Within r2SCAN+rVV10, Ni_4 on bare wz-ZnO(101̄0) (most stable structure located, not reacted with the substrate) (remark: this method missed its lab check; the intact adatom is only metastable; rests on an intact structure that is metastable against reacting with the surface; the program warned about an electronic state; the flat form isn't level) is found to have an energy to detach one atom as an isolated adatom of 0.85 eV.
Within rev-vdW-DF2, Co_3/α-MoO₃(010) (clean surface) (most stable structure located, not reacted with the substrate) (remark: the same calculation in r2SCAN+rVV10 missed its lab check; an atom lies within the surface; may include a change of the surface itself; includes the cost of raising sunken adatoms to the surface) is found to have an energy to detach one atom as an isolated adatom of -0.53 eV.
Mn_4 on clean β-Mo₂N(001) (most stable structure located, not reacted with the substrate) was studied in RPBE (remark: the same calculation in r2SCAN+rVV10 missed its lab check; rests on an intact structure that is metastable against reacting with the surface), where its energy to detach one atom as an isolated adatom equals 0.54 eV.
Within r2SCAN+rVV10, Fe_5/MgO(100) (clean surface) (most stable structure located, not reacted with the substrate) (remark: this method missed its lab check; a larger cell may hold a lower, longer shape) is found to have an energy to detach one atom as an isolated adatom of 2.13 eV.
a 6-atom Fe cluster on α-cristobalite SiO₂(101) at 4.9 F nm⁻² (most stable structure located, not reacted with the substrate) was studied in r2SCAN+rVV10 (remark: this method missed its lab check; rests on an intact structure that is metastable against reacting with the surface), where its energy to detach one atom as an isolated adatom equals 3.56 eV, its energy to split into adsorbed clusters of 4 and 2 atoms equals 4.46 eV and its energy to split into adsorbed clusters of 3 and 3 atoms equals 5.11 eV.